formula	space group	system	functional	result
Ti$_{3}$TaTl$_{2}$C$_{2}$	P3m1	under 4.5 GPa pressure	PBEsol+DMFT	largest long-lived d-shell local moment in the paramagnetic state 0.124 μB; maximum instantaneous local moment of a d shell 1.565 μB; m*/m$_{band}$ 1.079
Mg2Be2ZnTe5	R3m	at 2 GPa	mBEEF	density of states within about 0.2 eV of the Fermi energy 0.223 states/eV per atom
LaNd$_{2}$SnO	P4/mmm	-	DFT-PBEsol	magnetic moment per atom 1.6 μB/atom
MoWSi$_{2}$C$_{4}$	P3m1	-	r2SCAN-L	density of states within about 0.2 eV of the Fermi energy 0.452 states/eV per atom